Calculated properties

* dreyerite (BiVO4): r²SCAN electron effective mass 1.42 m_0
* α-LiAlO2: r²SCAN electron effective mass 0.54 m_0
* TlLaCd3Se5 in P3m1: r²SCAN+rVV10 electron effective mass 0.25 m_0
* TlYO2 in #194: r²SCAN electron effective mass 0.67 m_0
* ScGaO3 in C2/m: r²SCAN electron effective mass 0.49 m_0
* TlAgS in Pnma: r²SCAN electron effective mass 0.36 m_0
* In4GeSiS4 in P21/m: r²SCAN electron effective mass 0.25 m_0
* WMo2Se2S4 in #156: r²SCAN+D4 electron effective mass 0.65 m_0